| Compound | Space group | Method | Principal EFG component Vzz at the Cu site [×10²¹ V/m²] | Cu-site field-gradient asymmetry parameter | Magnitude of CQ(Cu) [MHz] | Highest nuclear quadrupole resonance frequency of copper [MHz] | Principal EFG component Vzz at the O site [×10²¹ V/m²] | O-site field-gradient asymmetry parameter |
|---|---|---|---|---|---|---|---|---|
| C₈H₁₀Cu₂F₄N₄O₂ | #14 | r2SCAN+rVV10 | -18.8 | 0.08 | 100 | 50.1 | -10.5 | 0.70 |